First-principles data

formula, space group, case, theory, remark, result
the gas-phase ion-pair formation e⁻ + Fe(chd)(CO)2 → Fe(chd)(CO)⁻ + CO⁺ + e⁻, -, "chd: 1,3-cyclohexadiene", PBE0-D3(BJ)//ωB97X-D3(BJ), not checked against measurements; the double hybrid and the other functionals disagree; a ground state's spin is unsure, 0 K thermochemical limit for the reaction 14.27 eV
"In-Ga-Zn oxide (amorphous, 5:1:6 metal atomic ratio)", -, "In atom (bonded to 4 O; 3.42 Å from the defect) at interstitial H (charge -1; as H on metal; nearest metals Zn at 1.9 Å, In at 2.0 Å, In at 2.2 Å, Zn at 3.2 Å and Ga at 3.3 Å)", LAK on r2SCAN geometries, "such values missed their lab check, which had only other elements; a learned potential made the glass; usually not the lowest form at this charge", ¹¹⁵In quadrupole coupling C_Q (eQV_zz/h) 149 MHz
In1 Pd3, Pm-3m, -, LAK, not checked against measurements, "SF, summed over both spins 29.3 Å⁻²; mean Fermi velocity vF 6.52 ×10⁵ m/s; DOS at EF 0.690 states/(eV atom)"
"Al0.67Sc0.33N in the flat-layer P6_3/mmc-type hexagonal structure (planarity imposed), 8.33% of cation sites occupied by Y", -, "clamped to the wurtzite phase's (0001) plane at -1% biaxial strain, one quasi-random Al28Sc16Y4N48 cell", DFT (PBEsol), not checked against measurements, lattice parameter a 3.300 angstrom; lattice constant c 4.583 angstrom
Co at the Σ5 (210)[001] symmetric tilt grain boundary in fcc Rh, -, "substituting for Rh, 3.1 solute atoms per nm²", r2SCAN + Landauer transport, this method missed its lab check on pure metals' clean boundaries; what a magnetic solute adds depends strongly on the functional; may not be converged, ΔRA relative to the clean boundary 0.126 fΩ m²; specific resistance 0.435 fΩ m²; 1 − T̄ (T̄ = mean electron transmission probability) 50.6 %; Landauer G/A 1.164 ×10¹⁵ S/m²
a free-standing (001) film of 6 cation layers cut from anatase (I41/amd) TiO2, -, "at +2% biaxial strain, bare", HSE06 on r2SCAN+rVV10 geometries, not checked against measurements; the k-mesh can miss a band edge, E_vac − E_VBM averaged over both surfaces 7.34 eV; χ (mean of both faces) 4.17 eV; calculated energy band gap (counting any surface states) 3.2 eV
"In-Ga-Zn oxide (amorphous, 3:1:2 metal atomic ratio)", -, "O atom (bonded to 2 In and 1 Ga at 1.82 to 2.08 Å), defect-free, quenched sample 2", HSE06 on r2SCAN geometries, such values missed their lab check; a learned potential made the glass, C_Q (e²qQ/h) of ¹⁷O 5.99 MHz
amorphous form of InGaZnO4, -, "O atom (bonded to 2 In and 1 Ga; to 1 In and 2 Ga without the defect; 1.87 Å from the defect) at an O vacancy (charge +2; the missing O was bonded to 3 In and 1 Ga; nearest metals In at 2.2 Å, Ga at 2.2 Å, In at 2.4 Å, In at 2.9 Å and Zn at 3.5 Å)", r2SCAN meta-GGA, "not checked against measurements; a learned potential made the glass; without the cell's charged background, about 0.2 eV higher per unit of positive charge; with the core hole its sign may differ", "initial-state O 1s core-level binding energy shift relative to the O average in the defect-free film -0.04 eV; initial-state contribution to the O 1s binding energy shift, referenced to the same atom with no defect present -0.06 eV"
adsorbed Cu2 cluster on the basal plane of monolayer 1T-SnS2, -, "lowest form found, unreacted with the surface", rev-vdW-DF2, the same calculation in r2SCAN+rVV10 missed its lab check; a much lower form may have been missed; the flat form isn't level, "Eb = [n E_adatom/slab − E_cluster/slab − (n − 1) E_slab]/n -0.18 eV; single-atom removal energy, referenced to an isolated adatom on the surface -0.36 eV; energy per metal atom referenced to the bulk phase of the metal 0.84 eV; per-atom atomization energy of the supported cluster, to free atoms and the bare surface 2.75 eV"
pseudomorphic Ta film on Al(111), -, -, r2SCAN+rVV10, -, "minimum principal in-plane strain of the film relative to its bulk bcc (110) plane (tension positive) -14.4 %; higher principal coherency strain in the film, against its own bcc (110) (positive if tensile) 4.9 %; epitaxial strain relative to fcc (111) at the same volume per atom (positive = tensile) -3.9 %"
reaction MoHCp(CO)* → MoH(CO)* + (Cp)* on Mo(110), -, -, harmonic transition-state theory on r2SCAN+rVV10//rev-vdW-DF2, "the same calculation in rev-vdW-DF2 missed its lab check on barriers; the barrier may be too low, as DFT didn't follow the whole path; a much lower path may exist", log10 kf(200 °C) in s⁻¹ -4.4; log10 kf(300 °C) in s⁻¹ -1.5; log10 kf(400 °C) in s⁻¹ 0.5; log10 of the backward rate constant in site⁻¹ s⁻¹ at 300 °C and unit coverages 0.5
S at the coincidence interface of Ir(111) with TiN(001), -, "most stable site, one solute atom per 1.02 nm², matched at 16:11 surface cells, rotated by 4.3°, TiN strained by 3.6% and 0.3%", r2SCAN meta-GGA, "an idealized interface, with no sites tried inside the TiN", nearest Ir neighbour distance from the S solute 2.30 angstrom; nearest Ti neighbour distance from the S solute 2.59 angstrom; nearest N neighbour distance from the S solute 2.82 angstrom; Bader charge on the S solute atom -0.38 e; Voronoi volume of the S solute 14.7 Å³